Simulation summary

Task: estimate the r2SCAN+rVV10 result for Sn2GeF8 in C2/m.
Answer: volumetric mass density 4.47 g/cm3

Task: estimate the DFT (r2SCAN) result for Y2Ga3 in Fdd2.
Answer: mean atomic volume 21.4 Å^3/atom

Q: What does DFT (r2SCAN) give for V2Pd5Pt4 in P2/m?
A: The magnetization M is 0.00 μ_B/atom.

Q: What does r2SCAN+rVV10 give for CH5N3 in P2_12_12_1?
A: The ΔE_hull is 85 meV atom⁻¹, the cohesive energy is 3.96 eV atom⁻¹ and the volumetric mass density is 1.34 g/cm3.